{"compound": "niobium cluster (n = 5) on a monolayer MoTe2 support", "system": "most stable horizontal arrangement", "method": "r²SCAN+rVV10", "remark": "the flat form isn't level", "min. d(Nb–Nb), intracluster [angstrom]": 2.30, "nearest-neighbor distance to a surface Te atom [angstrom]": 2.69, "Bader charge transfer from the cluster to the support (positive when the cluster loses electrons) [e]": 1.26, "net Hirshfeld spin moment of the cluster [μ_B]": 0.9, "cluster–support adhesion energy, E_adh (gas-phase cluster fixed in the adsorbed geometry as reference, positive for binding) [eV]": 4.94}
{"compound": "Nb_4 cluster adsorbed on a freestanding MoS2 monolayer with a top-side S vacancy concentration of 1/16", "system": "most favorable stacked or standing-up configuration", "method": "r²SCAN+rVV10", "min. d(Nb–Nb), intracluster [angstrom]": 2.26, "nearest-neighbor distance to a surface S atom [angstrom]": 2.45, "Bader charge transfer from the cluster to the support (positive when the cluster loses electrons) [e]": 1.77, "net Hirshfeld spin moment of the cluster [μ_B]": 0.0, "cluster–support adhesion energy, E_adh (gas-phase cluster fixed in the adsorbed geometry as reference, positive for binding) [eV]": 8.16}
{"compound": "Nb_4 on clean α-Al2O3(0001)", "system": "most stable horizontal arrangement", "method": "r²SCAN+rVV10", "remark": "the flat form isn't level", "min. d(Nb–Nb), intracluster [angstrom]": 2.46, "nearest-neighbor distance to a surface O atom [angstrom]": 2.13, "Bader charge transfer from the cluster to the support (positive when the cluster loses electrons) [e]": 1.60, "net Hirshfeld spin moment of the cluster [μ_B]": 1.7, "cluster–support adhesion energy, E_adh (gas-phase cluster fixed in the adsorbed geometry as reference, positive for binding) [eV]": 8.59}
{"compound": "a 3-atom Nb cluster on α-cristobalite SiO2(101) with 4.9 F per nm²", "system": "lowest flat-lying form", "method": "r²SCAN+rVV10", "remark": "the flat form isn't level", "min. d(Nb–Nb), intracluster [angstrom]": 2.39, "nearest-neighbor distance to a surface F atom [angstrom]": 2.25, "Bader charge transfer from the cluster to the support (positive when the cluster loses electrons) [e]": 1.21, "net Hirshfeld spin moment of the cluster [μ_B]": 0.9, "cluster–support adhesion energy, E_adh (gas-phase cluster fixed in the adsorbed geometry as reference, positive for binding) [eV]": 2.38}